TiNiSi (F-43m), +0.8% uniaxial strain parallel to [111] by PBE (remark: doubtful) -> total (electronic + ionic) dielectric constant 28.2
AlCu (P4/mmm) by PBEsol (remark: without LO-TO splitting) -> top zone-centre optical mode 262 cm-1